Computed values

According to RPBE ΔSCF on r²SCAN+rVV10 geometries, a surface Ru atom (bonded to 9 Ru, and to Cl of the adsorbate; 1.2 Å below the adsorbate-free surface's top heavy atom; one of 3 alike) beside reacted SiCl4 (split into Cl2Si (on O and Ru) and 2 × Cl (on Ru)) on Ru(0001)-p(2×2)-O (θ = 1/4, hcp sites) (surface coverage 0.99 nm⁻²) (remark: its lab check passed, but had no case like this; other products may be lower) has a Ru 3d5/2 core-level binding energy relative to EF (calibrated against one experimental peak) of 279.71 eV and a Ru 3d5/2 CLS relative to the substrate component of -0.29 eV.
According to r²SCAN ΔSCF on r²SCAN+rVV10 geometries, a surface Ru atom (bonded to 6 Al and 4 Ru, and to P of the adsorbate; 0.1 Å above the adsorbate-free surface's top heavy atom) beside intact adsorbed PH3 on pristine RuAl(110) (surface coverage 1.00 nm⁻²) (remark: its lab check passed, but had no case like this; its calibration, in a metal, may not carry over; at best metastable, as a reacted form is lower) has a Ru 3d5/2 core-level binding energy relative to EF (calibrated against one experimental peak) of 278.95 eV.